Simulation summary

Within PBE0-D3(BJ)//ωB97X-D3(BJ), the gas-phase dissociative electron attachment e⁻ + Ti(NMe2)3(OSiH3) → Ti(NMe2)3 + SiH3O⁻ (remark: not checked against measurements) is found to have an E_th (thermochemical, 0 K) of 2.16 eV.
Within DD-r2SCAN, Re on the Zn site in zinc monoxide (ZnO) (total magnetic moment 2 μB for q = +3 and 3 μB for q = +2) is found to have a (+3/+2) CTL above the VBM of 2.36 eV and a (+3/+2) CTL below the CBM of 0.99 eV.
An O atom (bonded to 4 In at 2.09 to 2.30 Å) in amorphous ternary oxide containing indium and gallium in a mole ratio of 2 to 1 (quenched, defect-free, sample ID 6) was studied in HSE06 on r2SCAN geometries (remark: such values missed their lab check; a learned potential made the glass), where its ¹⁷O quadrupolar coupling constant C_Q equals 3.20 MHz.
the first transition state for breaking the Si-O bond between Si(OSiH3)3 and OSiH3 (SiO2 cluster model) by HF2⁻ in the presence of NH4⁺ in water (3 further explicit waters, etchant at 1 mol/L, its parts already together, associative path; at this point: Si-F forms) was studied in B3LYP-D4/C-PCM, where its Si–O distance to the leaving group equals 1.645 Å, its unsigned wavenumber of the imaginary mode equals 130 cm^-1, its bond-forming Si–F distance equals 2.211 Å and its entering group–reaction centre–leaving group angle equals 81 °.
Be-substituted ZnO in the layered hexagonal phase, kept flat, with Be at 25% cation-site occupancy (wz (0001) in-plane lattice, ε_∥ = -1%, 1 SQS, Zn36Be12O48) was studied in HSE06 on r2SCAN+rVV10 geometries (remark: not checked against measurements), where its ΔE relative to the wurtzite film equals 253.7 meV per formula unit.
Within HSE06, Sb on the Ga site in gallium monophosphide (GaP) (total magnetic moment 0 μB for q = +2 and 1 μB for q = +1) is found to have a configuration coordinate displacement ΔQ for the +2/+1 transition of 1.79 amu^½ Å and a max. atomic displacement, +2/+1 of 0.12 Å.
Within HSE06, Pt on Si's site next to Sn on Si's site in diamond cubic Si [Fd-3m] (in its lowest form at each charge) is found to have a relaxation volume of the defect with charge +1, electron chemical potential at the VBM of 10.3 Å^3, a defect relaxation volume in charge state +1 at E_F = E_CBM of 7.5 Å^3, a (dE_f/dε_∥)_min over orientations, (001) biaxial strain, tension positive, q = +1, E_F = E_VBM of -122 meV/%, a biaxial strain coefficient of the defect formation energy ((001) plane, tensile positive), highest value over all orientations, charge state +1, Fermi energy at the valence-band edge of -58 meV/%, a strain derivative of the defect formation energy for uniaxial stress along [110] (tensile strain positive), charge state +1, E_F at the VBM, minimum over defect orientations of -108 meV/% and a formation energy change per unit tensile strain under [110] uniaxial stress, highest value over orientations, q = +1, E_F at the valence band maximum of -6 meV/%.
Mo diffusion along the Σ3 (111)[1-10] symmetric tilt grain boundary in fcc Rh was studied in RPBE (remark: the same calculation in r2SCAN missed its lab check), where its E_m of the substitutional Mo–Rh vacancy pair along [1-10] equals 1.86 eV and its E_m of the substitutional Mo–Rh vacancy pair along [11-2] equals 1.86 eV.
A surface Ga atom (bonded to 3 N, and to Br of the adsorbate; 0.2 Å below the adsorbate-free surface's top heavy atom) beside intact adsorbed HBr on pristine GaN(10-10) (adsorbate coverage of 1.01 per nm²) was studied in HSE06 ΔSCF on r2SCAN+rVV10 geometries (remark: its lab check passed, but had no case like this; at best metastable, as a reacted form is lower), where its ΔE_B(Ga 2p3/2) relative to the substrate line equals 0.65 eV.
H⁺ dissociation from aqueous [Mg(C6H5O7)(H2O)3]⁻ to form [Mg(C6H5O7)(OH)(H2O)2]²⁻ (ligand, in any protonation state: citrate) was studied in r2SCAN-D4/SMD//B3LYP-D4 with no outer waters and a literature proton hydration energy (remark: the same calculation in ωB97M-V/SMD missed its lab check; the method's mean absolute error on like measurements is 4.0 log units), where its −log₁₀ K_a (T = 25 °C) equals 14.9.
One impact of a neutral 25 eV Ar atom on (0001) surface of β-Si3N4 bearing 6.0 Si-H and 6.0 NH per nm² (θ = 0°, impact point 0.1 Å from the uppermost Si atom, impact parameter 0.90 Å to an H at +1.0 Å and 0.10 Å to an Si at −0.1 Å relative to the top, T_s = 0 K) was studied in r2SCAN molecular dynamics (remark: one trajectory, not a mean), where its Ar projectile depth at deepest penetration (from the topmost host atom, positive downward) equals -0.99 Å, its projectile–H d_min over the whole run equals 1.87 Å, its projectile–N d_min over the whole run equals 2.07 Å, its projectile–Si d_min over the whole run equals 1.54 Å, its maximum E_recoil over all Si atoms of the slab equals 7.58 eV and its maximum E_recoil over all N atoms of the slab equals 4.28 eV.
Ni on the Y site in cubic yttrium sesquioxide [Ia-3] (Y site with O coordination number 6 and average bond distance 2.28 Å, supercell moment 1 μB for charge 0, 2 μB for charge -1) was studied in DD-r2SCAN (remark: such values missed their lab check), where its PL band width W(0 K) for electron capture by the 0 state equals 0.64 eV.
Within PBEsol ΔSCF on r2SCAN+rVV10 geometries, an O atom (in C2HF3O2; bonded to H and C; accepting an H bond from O) of reacted CF3COOH (inserted into a surface Si-N bond) on amorphous Si2N2O terminated with 1.7 NH2, 3.4 OH and 3.4 NH per nm² (adsorbate coverage of 0.85 per nm²) (remark: not checked against measurements; one small patch, and a learned potential made the glass; the surface is metastable, as it has a lower form; other products may be lower) is found to have an O 1s binding energy shift relative to O bonded to H and C in gas-phase CF3COOH of -2.63 eV.
Vanadium on the Al site in alpha-aluminum(III) oxide (charge 0, spin 1, about C3 symmetry, nucleus: Al with 6 O at 1.84 to 1.98 Å, 3.24 Å from the atom with the most spin, mean of 3 alike) was studied in HSE06, where its e²qQ/h of ²⁷Al equals 2.36 MHz, its electric field gradient asymmetry parameter equals 0.71, its ∫(ρ↑ − ρ↓) dV over the atom's Voronoi cell equals 0.002 electrons, its local s-channel spin population (PAW-sphere projection) equals 0.001 electrons, its p-orbital spin population in the atom's PAW sphere equals 0.001 electrons and its d-projected spin magnetization within the atom's PAW sphere equals 0.001 electrons.
Within r²SCAN, an O atom (bonded to 3 Ga; 2.78 Å from the defect) at an O vacancy (charge +2; the missing O was bonded to 3 Ga; nearest metals Ga at 1.4 Å, Ga at 2.2 Å, Ga at 2.4 Å, Ga at 3.4 Å and Ga at 3.5 Å) in amorphous In-Ga oxide (In:Ga = 1:5) (remark: not checked against measurements; a learned potential made the glass; the structure isn't a minimum in HSE06; includes a lasting rearrangement of the glass; without the cell's charged background, about 0.2 eV higher per unit of positive charge; with the core hole its sign may differ) is found to have an initial-state O 1s core-level shift (CLS) from the mean O binding energy in the defect-free film of 0.60 eV and an initial-state contribution to the O 1s binding energy shift, referenced to the same atom with no defect present of -0.26 eV.
Within r²SCAN, a Si–Si defect pair (Si_La–Si_La) in A-type lanthanum sesquioxide (charge 0, C1 but nearly Cs symmetry, local vibrational mode: the 6th highest of 6, mainly a stretch of O-Si) (remark: its lab check passed, but had no case like this) is found to have a wave number within the harmonic approximation of 676 cm^-1, an ω_harm (both defect Si atoms as ³⁰Si instead of ²⁸Si) of 668 cm^-1 and a harmonic LVM frequency with one ¹⁶O located 1.72 Å from the defect Si replaced by ¹⁸O of 655 cm^-1.
polar orthorhombic (Pca21) HfO2 with Ce on 12.5% of the cation sites ((001) film at +2% biaxial strain, one quasi-random Hf28Ce4O64 cell, uniform polarization reversal through the tetragonal structure) was studied in LDA (remark: not checked against measurements; the tetragonal structure is distorted), where its ΔE_sw (switching barrier) equals 49.5 meV per formula unit, its ΔE between final and initial polarization states, E_final − E_initial, with dopants kept on their original sites equals 2.7 meV per formula unit and its spontaneous polarization P_s (half the switched charge along c) equals 45.6 μC/cm².
surface Al(CH3)2Cl splitting into Al(CH3)Cl and CH3, all adsorbed, on Al/Ir-terminated IrAl(110) precovered with 2.9 PF3 per nm² (1.02 nm² of surface per periodic cell) was studied in optB88-vdW//rev-vdW-DF2 (remark: the same calculation in rev-vdW-DF2 missed its lab check on clean surfaces' barriers; a bond is so stretched that an adsorbate may be little more than its pieces; it may split as it lands; the saddle has no imaginary mode on a rigid slab), where its activation energy (E_a) relative to the adsorbed reactant state equals 0.26 eV.
An In atom (bonded to 5 O; 3.21 Å from the defect) at an O vacancy holding one H (charge -1; as H on metal; the missing O was bonded to 1 In, 2 Ga and 1 Zn; nearest metals Ga at 1.6 Å, Ga at 1.6 Å, Zn at 2.1 Å, In at 2.1 Å and In at 3.7 Å) in amorphous phase of In-Ga-Zn-O with 2:1:1 cation stoichiometry was studied in r²SCAN (remark: such values missed their lab check, which had only other elements; a learned potential made the glass; it may ionize in a larger cell; metals trap two of the electrons, and in HSE06 such forms are almost never as stable as charge +1), where its indium-115 quadrupolar coupling C_Q equals -132 MHz and its quadrupolar asymmetry parameter η_Q equals 0.75.
an antipolar Pbca ZrO2 (211) slab in vacuum (5 cation layers) (indexing cell 10.1 × 5.3 × 5.1 Å, biaxial strain: -3%, adsorbates: none) was studied in one-shot HSE06 on r2SCAN+rVV10 orbitals and geometries (remark: not checked against measurements), where its surface formation energy (mean of both faces, relative to the equally strained crystal) equals 0.97 J/m2, its total energy referenced to the zero-strain bulk monoclinic phase (space group P21/c) equals 391.2 meV per cation and its energy of the bulk counterpart under the same strain above the strain-free bulk P21/c phase equals 132.1 meV per cation.
Na on In's site in zinc-blende InP [F-43m] (net spin 0 μB at charge 0 and 1 μB at charge -1) was studied in HISS (remark: the spin is unsure; this method missed its lab check), where its (0/−1) CTL above the VBM equals 0.31 eV and its (0/−1) CTL below the CBM equals 1.41 eV.
Within r2SCAN+rVV10, the added Ni atom (originally bonded to 3 Ni) carrying 1 HCOO on adatom-bearing Ni(111) (simulation cell with a 1.30 nm² cross-section parallel to the surface) is found to have a net Bader charge on the Ni atom of 0.41 e, a total Bader charge of the ligands of -0.67 e, a distance the Ni atom is displaced outwards of 0.00 Å, a shortest surface bond of the Ni atom of 2.28 Å and a number of bonds still linking the Ni atom to the surface of 3.
SiH2Cl on Co/Si-terminated CoSi(100) with 13.7 preadsorbed Si atoms per nm² (1.17 nm² of surface per periodic cell) was studied in r2SCAN+rVV10//rev-vdW-DF2 (remark: the same calculation in rev-vdW-DF2 missed its lab check on clean surfaces; the slab's lower magnetic state isn't used), where its E_f [SiH4(g)/HCl(g)/H2(g) reference] equals -1.63 eV and its E_ads − E_ads(clean surface), positive if weaker equals 0.91 eV.
NH2 added to a Si dangling bond backed by two N and one O, near the interface between Si2N2O and the (001) face of Si (in the amorphous Si2N2O, 3.4 Å away from interface 2) was studied in r²SCAN (remark: one site in one model; the site was built around H, so may be tight; a lower structure may be missing; the passivant also bonds to other atoms; not checked against measurements), where its passivation reaction energy (negative = exothermic) with N2 and H2 molecules as reservoirs, E_F at mid-gap of Si equals -1.03 eV and its defect passivation energy with NH3 as the reactant and 1/2 H2 as the byproduct (Fermi energy at the center of the silicon bandgap, negative if exothermic) equals -0.04 eV.
The reaction O-H* + SiCl4 → O-SiCl3* + HCl (first ligand exchange) on hydroxylated HfO2(-111) of the monoclinic phase, with 2.3 terminal and 2.3 bridging OH groups and 2.3 H2O per nm² (calculated in a cell of 1.31 square nanometers) was studied in HSE06-D3(BJ)//r2SCAN+rVV10 (remark: not checked against measurements; includes a rearrangement of the surface; other bonds change too; that state lies past the path's highest saddle), where its binding energy of the reactant to the surface (negative if bound) equals -1.58 eV.
B replacing Si at the coincidence interface between tetragonal MoSi2 (110) and body-centred cubic Ta (110) (interfacial solute density of one atom per 1.06 nm², 3:7 surface cells in coincidence at 24.7°, tantalum layer strained by 1.4% and -3.1%) was studied in GGA-PBEsol (remark: not checked against measurements; an idealized interface, with no sites tried inside the Ta; the solute relaxes over 1 Å off that site), where its segregation energy at the most stable site, relative to a substitutional site in bulk MoSi2 (negative = favorable segregation) equals -0.01 eV.
A Zn atom (bonded to 5 O; 3.45 Å from the defect) at an O vacancy (charge 0; the missing O was bonded to 2 In and 2 Zn; nearest metals Zn at 1.5 Å, In at 1.9 Å, In at 2.0 Å, Zn at 2.9 Å and Zn at 3.5 Å) in amorphous phase of In-Ga-Zn-O with 5:1:3 cation stoichiometry was studied in LAK on r2SCAN geometries (remark: such values missed their lab check; a learned potential made the glass; the structure isn't a minimum in HSE06), where its C_Q(⁶⁷Zn) equals -12.0 MHz.
Within r2SCAN molecular dynamics, one impact of a neutral 35 eV Ar atom on bare TiN(100) (incident along the normal, on a line that passes 1.08 Å from N at the top and 1.12 Å from Ti 0.2 Å below the top, slab at 0 K, depths below the host's highest atom, negative above it) (remark: one trajectory, not a mean) is found to have a ΔPE at 1 fs of -0.03 eV, a ΔPE at 6 fs of -0.03 eV, a ΔPE at 11 fs of 0.18 eV, a ΔPE at 16 fs of 1.72 eV, a ΔPE at 21.4 fs of 8.58 eV and a ΔPE at 26.6 fs of 17.97 eV.
Si2Cl6* scission to SiCl2SiCl3* + Cl* over Ni-terminated δ-phase Ni2Si (100) (lattice axes b < a < c) carrying 3.8 preadsorbed CO per nm² (1.05 nm² of surface per periodic cell) was studied in rev-vdW-DF2 (remark: the layer rearranges into a higher form than its reference, and a lower one may exist; DFT didn't follow the whole path), where its breaking Si-Cl bond distance at the TS equals 2.12 Å, its magnitude of the TS imaginary frequency with the slab atoms held fixed equals 102 cm^-1, its net QTAIM charge on the adsorbate in the transition state equals -0.08 e and its E_ZPE(TS) − E_ZPE(IS) equals -0.01 eV.
The reaction Se-Se + H2O → Se-OH + H-Se of one molecule with one Se-Se bond in amorphous-phase As2Se3 (at one 2.36 Å bond picked for a low transition state, with the attacked Se bonded to 1 Se and 1 As, and the leaving Se to 1 Se and 1 As at an angle of 99° to the bond, at the transition state) was studied in r2SCAN+rVV10 (remark: a learned potential made the glass; a higher saddle may lie on the way), where its Bader charge on Se at the site of attack equals 0.20 e, its Bader effective charge of the departing Se atom equals -0.35 e, its q_Bader(O of the molecule) equals -1.08 e and its AIM charge on the hydrogen atom being transferred equals 0.30 e.
the reaction SiH3Cl* → SiH3* + Cl* on Si-terminated MnP-type RhSi(011) (axes b < a < c) precovered with 12.6 Si per nm² (1.58 nm² of surface per periodic cell) was studied in RPBE//rev-vdW-DF2 (remark: the search may have missed a lower arrangement of the layer), where its apparent activation barrier, referenced to the gas-phase reactant equals 0.89 eV.
Within r²SCAN, a vacancy–Si defect pair (V_Ga–Si_Ga) in gallium monoarsenide (GaAs) (charge -2, Cs symmetry, local vibrational mode: the 3rd highest of 3) is found to have a Δω_harm (²⁸Si→³⁰Si at defect Si) of -9.6 cm^-1.